First-principles data

Crystal, System, Functional, Remark, d_min(Mo_molecule–N_surface) [Å], d_min(Cl_molecule–H_surface) [Å], Δd_max(Mo–Cl)/d_0 upon adsorption [%], sum of the Bader net atomic charges over the adsorbed molecule [e]
"amorphous Si2N2O (1.7 NH2/nm², 3.4 OH/nm², 3.4 NH/nm²)", "MoCl5 adsorbed, 1.18 nm² surface unit cell", r²SCAN+rVV10, includes a surface proton's move; one patch of a glass that a learned potential made; the slab has a lower form, 1.91, 2.00, 12, -0.55